First-principles data

compound & symmetry & system & theory & result \\
\hline
TaPt$_{2}$Ni & I4/mmm & - & rev-vdW-DF2 & cell volume per atom 14.6 Å³/atom \\
InGa$_{2}$AlSb$_{4}$ & I$\bar{4}$ & - & HSE06 & conduction-band effective mass 0.05 m_e \\
Ge$_{3}$Si$_{2}$ & R$\bar{3}$m & - & PET-OMat-S (machine-learned potential) & cell volume per atom 22.3 Å³/atom \\
CrRu$_{2}$Zn & Fm$\bar{3}$m & under 10 GPa pressure & PBEsol & density of states N(E) averaged over approximately E$_{F}$ ± 0.2 eV 0.748 states/eV per atom; average Fermi velocity 2.895 10⁵ m/s \\
SrHg$_{2}$Si$_{2}$ & I4/mmm & - & rev-vdW-DF2 & wavenumber of the lowest-lying optical phonon at the Brillouin zone centre (negative if imaginary) -40.14 cm^-1 \\
LaPtGeN & P4/nmm & - & HSE06 & ΔE$_{f}$ -1.03 eV/atom \\
CsCdGaCl$_{6}$ & P312 & - & PBEsol & modulus of rigidity (Hill average) 6.66 GPa; E$_{VRH}$ 17.81 GPa; elastic tensor component C$_{11}$ 34.00 GPa; elastic tensor component C$_{12}$ 17.93 GPa; elastic tensor component C$_{13}$ 11.43 GPa \\
InAl$_{3}$P$_{3}$Sb & Pmm2 & +3% (001) biaxial strain & LDA & strain-induced change in total energy 13.02 meV atom⁻¹; half-trace of the in-plane stress tensor (compression negative) 2.919 GPa \\